Computed values

When a Ga atom (bonded to 5 O; 3.94 Å from the defect) at interstitial H (charge -1; as a hydroxyl; nearest metals Zn at 2.5 Å, Ga at 2.7 Å, Ga at 2.8 Å, Zn at 2.8 Å and In at 2.9 Å) in melt-quenched amorphous InGaZnO4 (quench rate 3 K/ps) is calculated with r2SCAN (remark: such values missed their lab check; a learned potential made the glass; metals trap two of the electrons, and in HSE06 such forms are almost never as stable as charge +1), the ⁷¹Ga NMR quadrupolar coupling parameter C_Q is 21.4 MHz and the quadrupolar asymmetry parameter η_Q is 0.76.